First-principles data

Formula & Symmetry & Theory & Result \\
\hline
HfFeAs & P4/nmm & r2SCAN meta-GGA & plasma frequency 2.37 eV; rms Fermi velocity 3.29 ×10⁵ m/s; resistivity times mean free path 30.4 ×10⁻¹⁶ Ω m²; lowest plasma frequency 2.14 eV; highest plasma frequency 2.48 eV; resistivity times mean free path along best axis 28.1 ×10⁻¹⁶ Ω m² \\
triclinic Hg$_{2}$CdO$_{2}$(SO$_{4}$) & P$\bar{1}$, triclinic & r2SCAN meta-GGA & electrons per atom (filled shells, O 2p) 5.0; band centre from the valence band top (filled shells, O 2p) -3.03 eV \\